Computed values

Crystal, Space group, Case, Method, Remark, Result
TiNbN2, "I41/amd, tetragonal", -, LAK, -, density of states within about 0.2 eV of the Fermi level 0.450 states/eV per atom
Mn6IrPt, "P-6m2, hexagonal", -, PW91, -, density of states within about 0.2 eV of the Fermi level 0.759 states/eV per atom
AuIn4, "C2/m, monoclinic", -, r²SCAN+rVV10, -, density of states within about 0.2 eV of the Fermi level 0.379 states/eV per atom
BiVS4, "P2/m, monoclinic", -, LDA, "doubtful: the average over energy may be far from the value at the Fermi level itself, and can even change the other way", density of states within about 0.2 eV of the Fermi level 0.358 states/eV per atom
LaPtZnGa, "R3m, rhombohedral", -, PBEsol, -, density of states within about 0.2 eV of the Fermi level 0.628 states/eV per atom; mean Fermi velocity 3.873 10⁵ m/s
B2 ScAg, -, -, r2SCAN, -, density of states within about 0.2 eV of the Fermi level 0.709 states/eV per atom; mean Fermi velocity 5.276 10⁵ m/s; shear modulus (Hill average) 32.61 GPa; Young's modulus (Hill average) 87.24 GPa; elastic constant C11 113.6 GPa; elastic constant C12 77.38 GPa
L12 LuGa3, -, uniaxial [111] strain of +3%, optB88-vdW, -, "density of states within about 0.2 eV of the Fermi level 0.376 states/eV per atom; mean Fermi velocity 7.870 10⁵ m/s; energy relative to the unstrained cell 5.610 meV/atom; uniaxial stress, positive in tension 2.718 GPa"
Sr2HfMnO6, "P4/mmm, tetragonal", under 20 GPa, PBE, not the ground state; doubtful, density of states within about 0.2 eV of the Fermi level 0.082 states/eV per atom; spin polarisation near the Fermi level 99.90 %
TaAg3, "Pm-3m, cubic", in the unit cell of TaIr3, WC, -, density of states within about 0.2 eV of the Fermi level 1.628 states/eV per atom; mean Fermi velocity 2.226 10⁵ m/s
bcc wolfram, -, -, LDA, doubtful, density of states within about 0.2 eV of the Fermi level 0.480 states/eV per atom
antiperovskite CdCNi3, -, -, PBE, -, density of states within about 0.2 eV of the Fermi level 0.838 states/eV per atom
Ti2V2Si3Ge, "Pm, monoclinic", uniaxial [100] strain of +1.2%, rSCAN, -, density of states within about 0.2 eV of the Fermi level 0.644 states/eV per atom
orthorhombic nickel monosilicide, "Pnma, orthorhombic", biaxially strained by +1.2% in the (001) plane, PBE, -, density of states within about 0.2 eV of the Fermi level 0.246 states/eV per atom
PtGe3Se3Te, P4/mmm, -, PBEsol, -, density of states within about 0.2 eV of the Fermi level 0.305 states/eV per atom
MnPtPdNi, "Pmmm, orthorhombic", +1.8% shear deformation between [001] and [100], PW91, -, density of states within about 0.2 eV of the Fermi level 0.874 states/eV per atom; mean Fermi velocity 3.467 10⁵ m/s; spin polarisation near the Fermi level -20.87 %; largest spin moment on one atom 3.856 μB; energy relative to the unstrained cell 1.609 meV/atom; shear stress 1.988 GPa
Co2NiSi6, "P-3m1, trigonal", biaxially strained by -3.6% in the (0001) plane, PBEsol, -, "density of states within about 0.2 eV of the Fermi level 0.236 states/eV per atom; energy relative to the unstrained cell 34.87 meV/atom; mean in-plane stress, positive in tension -11.29 GPa"